Calculated properties

crystal & system & method & remark & net charge on the attacked Zn by Bader partitioning [e] & leaving O Bader charge [e] & Bader effective charge of the F atom originating from the molecule [e] & net atomic charge of the transferred H from Bader analysis [e] \\
\hline
amorphous Zn2SiO4 & reaction Zn-O + HF → Zn-F + H-O of one molecule with one Zn-O bond, at one 2.01 Å bond picked for a low transition state, with the attacked Zn bonded to 4 O, and the leaving O to 1 Si and 3 Zn at angles of 106°, 112° and 113° to the bond, in the product & r2SCAN+rVV10 & a learned potential made the glass; other bonds change too; the molecule falls apart with no barrier & 1.36 & -1.47 & -0.77 & 0.70 \\